Simulation summary

Within DFT (r2SCAN), F segregant at the Σ11 (113)[1-10] STGB in fcc Rh (Γ = 1/0.84 atoms/nm²) (remark: only its sign was checked against measurements) is found to have a Rice-Wang change in work of separation per solute atom, solute at its most stable site on either fracture surface (negative if embrittling) of -3.44 eV and a W_sep(segregated) − W_sep(clean), solute at the lowest-energy site on either fracture surface of -0.66 J m-2. Cl at the (10-11)[1-210] symmetric tilt grain boundary of hcp Ru (Γ = 1/0.66 atoms/nm²) was studied in DFT (r2SCAN) (remark: only its sign was checked against measurements), where its Rice-Wang change in work of separation per solute atom, solute at its most stable site on either fracture surface (negative if embrittling) equals -5.86 eV and its W_sep(segregated) − W_sep(clean), solute at the lowest-energy site on either fracture surface equals -1.43 J m-2. Si substituting for Ru at the coincidence interface of RuAl(110) with Si-terminated 3C-SiC(111) (one solute atom per 1.64 nm², matched at 13:20 surface cells, rotated by 16.1°, SiC strained by 0.8% and -1.3%) was studied in RPBE (remark: the same calculation in r2SCAN missed its lab check; an idealized interface, with no sites tried inside the SiC; includes a transfer of charge that parted faces wouldn't have), where its Rice-Wang change in work of separation per solute atom, solute on the SiC fracture surface (negative if embrittling) equals -0.40 eV. Zr_Al at the Σ5 (210)[001] STGB of CsCl-type NiAl (Γ = 1/0.73 atoms/nm²) was studied in DFT-PBEsol (remark: not checked against measurements), where its Rice-Wang change in work of separation per solute atom, solute at its most stable site on either fracture surface (negative if embrittling) equals 0.38 eV. Within DFT-PBEsol, Ta at the Σ19 symmetric tilt grain boundary of bcc Mo with boundary plane (116) and tilt axis [1-10] (Γ = 1/0.61 atoms/nm²) (remark: only its sign in r2SCAN was checked against measurements) is found to have a Rice-Wang change in work of separation per solute atom, solute at its most stable site on either fracture surface (negative if embrittling) of 0.34 eV. Within RPBE, interstitial C at the (211) twin boundary in θ-CuAl2 (Γ = 1/0.74 atoms/nm²) (remark: not checked against measurements) is found to have a Rice-Wang change in work of separation per solute atom, solute at its most stable site on either fracture surface (negative if embrittling) of -0.16 eV. Within DFT-PBEsol, interstitial H at the Σ5 (310)[001] symmetric tilt grain boundary in L12 Al3Sc (one solute atom per 1.06 nm²) (remark: not checked against measurements) is found to have a Rice-Wang change in work of separation per solute atom, solute at its most stable site on either fracture surface (negative if embrittling) of -0.31 eV. Within RPBE, Ag at the fcc Cu Σ13 (320)[001] symmetric tilt boundary (Γ = 1/0.69 atoms/nm²) (remark: only its sign in r2SCAN was checked against measurements) is found to have a Rice-Wang change in work of separation per solute atom, solute at its most stable site on either fracture surface (negative if embrittling) of -0.19 eV.